r²SCAN+rVV10 gives a full inhibitor layer of trimethoxy(propyl)silane (bound by Si(nPr)(OMe)3 → SiC5H13O2* + CH3O*) on bare C54-TiSi2(001) slab (1.57 nm² cell, 1.3 molecules per nm²) (remark: sensitive to the site; the slab has a lower form) a mean length of the Si-Si bonds to the surface of 2.30 Å, a mean surface-adsorbate O-Ti bond length of 2.22 Å, a mean fragment charge (Bader) for the largest adsorbed piece of a molecule of -0.63 e and a change in the cell's dipole moment from the uninhibited surface (positive if its positive end points outward) of 0.95 e Å.
r²SCAN gives interstitial O in Ta (space group Im-3m) (most stable site, O next to 6 Ta) a lowest of the three local vibrational mode energies of O (host atoms fixed) of 41 meV, a ħω_2 of O in the frozen host (ω_1 ≤ ω_2 ≤ ω_3) of 41 meV and a highest vibrational mode energy ħω of O (host atoms fixed) of 84 meV.
ωB97M(2) with measured sublimation enthalpies gives the reaction Rh(cod)Cp(g) + 1/4 CH3OH(g) → Rh(s) + cod(g) + CpH(g) + 1/4 CO(g) (cod: 1,5-cyclooctadiene) (remark: the same calculation in ωB97M-V missed its lab check) a change in enthalpy on reaction, ΔH, at 298 K of 0.83 eV.
GGA-PBEsol gives a Sc_Ni center in B2 nickel monoaluminide (space group Pm-3m) (remark: not checked against measurements) a triply degenerate eigenvalue of the elastic dipole tensor (> 0 for dilatation of the crystal) of 14.7 eV.